compound	space group	case	theory	remark	result
monoclinic ordered Ge1.5Si1.5N4	Cc	neutral Si vacancy defect (site 1 of 3), 28-site supercell	DFT-HSE06	-	calculated widest gap near the Fermi level 2.127 eV; calculated gap between filled and empty levels 0.000 eV; net spin moment of the cell 4 μB; largest spin moment on one atom 0.705 μB
hexagonal TiAg2	P6/mmm	(10-11) facet, film thickness 6.7 Å	rev-vdW-DF2	doubtful: it includes the strain energy of another functional's geometry	surface energy 1.36 J/m²
orthorhombic CuRh2Sn2	Pmma	neutral Rh vacancy defect (10-fold site), 30-site supercell	DFT-r2SCAN	-	density of states within about 0.4 eV of the Fermi level 0.449 states/eV per atom
tetragonal CuSn4	P4/nbm	(100) facet, film thickness 12.6 Å	DFT-PBEsol	doubtful: this method may have relaxed the cell to another structure than the given one	work function 4.19 eV
tetragonal La4Al2O	I4/mmm	-	TM	-	density of states within about 0.4 eV of the Fermi level 0.930 states/eV per atom
tetragonal RhAl3	P42/mnm	-	DFT-r2SCAN	-	lattice constant a 6.517 Å; lattice constant c 6.361 Å
hexagonal CoAl3	P63/mmc	(0001) facet, film thickness 7.5 Å	DFT-PBEsol	-	surface energy 1.74 J/m²
tetragonal SrY2F8	P4/mmm	neutral interstitial Y, 33-site supercell	DFT-r2SCAN	-	calculated widest gap near the Fermi level 6.545 eV; calculated gap between filled and empty levels 0.000 eV